Computed values

Calculations on the gas-phase dissociative ionization e⁻ + LaCl2(OMe) → LaCl2⁺ + OCH3 + 2 e⁻ with CCSD(T)//ωB97X-D3(BJ) (remark: not checked against measurements) yield a thermochemical threshold at 0 K of 11.01 eV.